Simulation summary

When the (100) surface of AgCuTeO [No. 129] (film 7.5 angstroms in thickness) is calculated with SG4 (remark: doubtful: this method may have relaxed the cell to another structure than the given one), the work function φ is 4.87 eV.
We ran r²SCAN on a (010)-cut slab of Y2PtGa2 (with a thickness of about 8 Å, orientation given in the ordered crystal's own axes) and found that its work function φ is 3.82 eV.
We ran optB88-vdW on the P(Se) defect in a sheet of Ni2SeS3 (on 1 of 6 sublattice sites) (remark: doubtful) and found that its work function φ is 5.49 eV.
When the (100) surface of CuIn [No. 87] (film 4.7 angstroms in thickness) is calculated with PBEsol, the work function φ is 4.21 eV.
When the (100) surface of SrAg4Ge2 [No. 65] (film 8.8 angstroms in thickness) is calculated with HSE06, the work function φ is 3.68 eV.
We ran HSEsol on the (100) surface of NbNi2 [No. 63] (film 7.8 angstroms in thickness) and found that its work function φ is 5.47 eV.
When the (100) surface of TaIrZn2 [No. 119] (film 4.2 angstroms in thickness) is calculated with PBEsol, the work function φ is 4.15 eV.
We ran HSE12s on the (110) surface of NbNi2Sn [Fm-3m] (6.5 Å film) and found that its work function φ is 4.67 eV.
We ran HSE12s on the (001) surface of V4W5 [No. 12] (film 13.0 angstroms in thickness) and found that its work function φ is 3.44 eV.
We ran LDA on the (100) surface of LiO3 [Imm2] (8.2 Å film) and found that its work function φ is 5.57 eV.
We ran HSE12s on the (100) surface of Mg4PtCu [No. 97] (film 12.8 angstroms in thickness) and found that its work function φ is 3.39 eV.
We ran HSE06 on the (101) surface of Ba5Zn4Ga [No. 123] (film 11.7 angstroms in thickness) and found that its work function φ is 2.74 eV.
When the (0001) surface of CoAl3 [P63/mmc] (15.0 Å film) is calculated with r²SCAN, the work function φ is 3.65 eV.
When the (100) surface of ScNbSi [I4/mmm] (7.7 Å film) is calculated with HISS, the work function φ is 3.58 eV.
When the (100) surface of Hf2Nb3TiC6 [No. 12] (film 9.5 angstroms in thickness) is calculated with BEEF-vdW, the work function φ is 3.86 eV.
We ran r²SCAN on the (0001) surface of VPt3 [No. 194] (film 4.5 angstroms in thickness) and found that its work function φ is 5.39 eV.
When the (110) surface of CaYAuAg [No. 216] (film 7.6 angstroms in thickness) is calculated with r²SCAN, the work function φ is 3.08 eV.
When a (100)-cut slab of Pd7Cu5 (~7 Å slab cut parallel to {10-10} of the hexagonal parent structure, with Zn occupying the outermost Cu sites) is calculated with LDA, the work function φ is 5.30 eV.
When the (100) surface of YAsO [Imm2] (7.8 Å film) is calculated with SG4, the work function φ is 3.04 eV.
We ran LDA on the (110) surface of Sc5ZrIn4 [No. 123] (film 9.3 angstroms in thickness) and found that its work function φ is 3.45 eV.
We ran vdW-DF-cx on the (110) surface of ZrNiCuAl [F-43m] (8.6 Å film) and found that its work function φ is 4.05 eV.
We ran r²SCAN on a (001) film of Pt3AgCu8 (about 13 Å thick ({111} on the underlying cubic axes), with Ir for the outermost Cu) (remark: doubtful: the cells may differ in a second way, such as a distortion that only some of them made, so their differences needn't come from the stated change) and found that its work function φ is 5.57 eV.
We ran BEEF-vdW on the (110) surface of Ru2Ni2Cu [No. 139] (film 3.7 angstroms in thickness) and found that its work function φ is 5.09 eV.
We ran LDA on the (100) surface of In4GeS3 [No. 59] (film 8.3 angstroms in thickness) and found that its work function φ is 4.32 eV.